DFT results

r2SCAN+rVV10 gives butylphosphonic acid adsorbed on Ru(0001) (clean surface) (slab cell with a surface area of 1.01 nm²) a d_min(O_molecule–Ru_surface) of 2.14 angstrom and a Bader charge of the adsorbate of -0.06 e.